First-principles data

| Crystal | Symmetry | Case | Method | Density of states within about 0.4 eV of the Fermi level [states/eV per atom] |
|---|---|---|---|---|
| Hf4PtPd | P4/mmm | Ti substituting for Hf (next to 9 Hf, 1 Pd and 4 Pt), 12.5% Ti | WC | 0.644 |